Computed values

| Compound | Symmetry | Theory | Remark | Bulk modulus [GPa] |
|---|---|---|---|---|
| PtNi<sub>2</sub>Ga<sub>3</sub> | P4/mmm | HSE06 | - | 175 |
| Cs2TeF4Br2 | I4/mmm | PBEsol | - | 12 |
| Ag<sub>4</sub>CuAl<sub>5</sub> | P-6m2 | EAM (force field) | doubtful: it relaxed to a cell whose proportions differ from the given one's by over 8% | 108 |
| ZrAuGa<sub>2</sub> | P4/mmm | PBEsol | - | 130 |
| CaRh3Ga2 | P6/mmm | HSE06 | - | 137 |
| Hg<sub>4</sub>SSe<sub>2</sub>Te | Cmmm | PBEsol | - | 71 |
| CaLa2Te3 | P-3m1 | AM05 | - | 52 |
| SnGe<sub>2</sub>SiO<sub>8</sub> | Cmmm | PBEsol | - | 229 |
| InSbS<sub>2</sub> | P4/mmm | PBEsol | - | 67 |
| FeNi<sub>7</sub> | Fm-3m | MACE-MPA-0 (machine-learned potential) | - | 207 |
| H<sub>2</sub>AlCoO<sub>4</sub> | Cm | rVV10 | - | 112 |
| ScAgAlSn | Pmmm | PET-OMat-S (machine-learned potential) | - | 75 |